Computed values

According to HSE, tetragonal CuCo$_{8}$ [I4/mmm] has a net moment of 1.68 μB per atom.
At the HSE level, a (110) slab of tetragonal PdZrHfMg [P4mm] (13.8 Å slab) shows a work function of 3.87 eV.
At the HSE level, a (100) slab of marcasite-type OsTe$_{2}$ (10.5 Å slab) (remark: doubtful) shows a work function of 4.64 eV.
At the mBEEF level, the (100) surface of Co3Ni [Pmmn] (6.0 Å film) shows a density of states within about 0.2 eV of the Fermi level of 0.570 states/eV per atom, a spin polarisation near the Fermi level of -55.96 % and a largest spin moment on one atom of 1.915 μB.
According to LDA, α-Ta$_{2}$C has a density of states within about 0.4 eV of the Fermi level of 0.300 states/eV per atom.
At the PET-MAD-S 1.6+D3(BJ) (machine-learned potential) level, bromine replacing selenium (BrSe) (site 4 of 4) in orthorhombic SnZrSe$_{4}$ [Cmc2$_{1}$] (on 1 of 24 sublattice sites) shows a substitution energy of -0.57 eV.
At the r²SCAN level, the (100) surface of RhCo2 [P4/nmm] (5.2 Å film) (remark: doubtful: it includes the strain energy of another functional's geometry) shows a surface energy of 2.36 J/m².
At the r²SCAN level, zinc replacing germanium (ZnGe) in tetragonal TaHfGe [I4/mmm] (on 1 of 10 sublattice sites) shows a density of states within about 0.4 eV of the Fermi level of 0.506 states/eV per atom.
According to HSE, the (110) surface of SrMoF6 [I4/m] (8.7 Å film) has a largest spin moment on one atom of 1.733 μB.
At the r²SCAN level, a (110) slab of tetragonal AlRu$_{2}$Nb [P4/mmm] (8.7 Å slab) shows a density of states within about 0.2 eV of the Fermi level of 0.495 states/eV per atom.
At the HSE level, Ta substituting for Hf in HfMn2Ga5 [C2/m] (1 in 4) shows a density of states within about 0.4 eV of the Fermi level of 0.272 states/eV per atom, a spin polarisation near the Fermi level of -8.42 %, a net spin moment of the cell of 26.75 μB and a largest spin moment on one atom of 3.687 μB.
At the GGA-PBEsol level, a (110) slab of tetragonal Cu$_{2}$PtFe [P4mm] (5.7 Å slab) shows a work function of 5.05 eV.
At the r²SCAN level, a (100) slab of tetragonal Co$_{2}$YP$_{2}$ [P4/nmm] (5.8 Å slab) shows a work function of 4.09 eV.
At the HSE level, tellurium replacing bromine (TeBr) (site 2 of 5) in monoclinic Hf$_{2}$CsBr$_{9}$ [P2/c] (on 1 of 36 sublattice sites) shows a theoretical widest gap near the Fermi level of 1.457 eV, a theoretical gap between filled and empty levels of 1.457 eV, a net spin moment of the cell of 1 μB and a largest spin moment on one atom of 0.548 μB.
According to GGA-PBEsol, SSeTe2Zn4 [I-4, tetragonal] has an energy of formation of -0.55 eV per atom.
According to HSE06+BSE, a sheet of WMoS3Se [Pmn21] (1 layer) has a binding energy of the lowest direct exciton of 0.524 eV and an energy of the lowest bright exciton of 1.768 eV.
At the GGA-PBEsol level, the (010) surface of NaHClBr [Cm] (4.4 Å film) shows an electron affinity of 2.23 eV.
According to HSE, monoclinic AuCsTe$_{2}$Se [C2/c] has a shortest distance between two atoms of 2.593 Å.
At the LDA level, a (11-20) slab of rhombohedral IrRbTe$_{2}$ [R-3m] (8.2 Å slab) shows an ionization potential of 3.47 eV.
According to vdW-DF2, a free-standing 2D crystal of monoclinic Pb$_{2}$CaO$_{2}$Cl$_{2}$ [C2/m] (1 layer thick) has a theoretical band gap of 2.87 eV.
According to PET-OMat-S (machine-learned potential), InAg [Pmma] has an energy of mixing from Ag and In in the P63/mmc structure of -15.97 meV/atom.
According to WC, a (11-20) slab of rhombohedral Ga$_{2}$NAs [R3m] (7.2 Å slab) has an ionization potential of 4.91 eV.
According to LDA, a (100) slab of triclinic Bi$_{2}$HgSn$_{2}$ [P-1] (4.4 Å slab) has a surface energy of 0.57 J/m².
At the r2SCAN+rVV10 level, a (010) slab of monoclinic Pb$_{4}$O$_{2}$SBr$_{2}$ [C2/m] (4.1 Å slab) shows an ionization potential of 5.32 eV.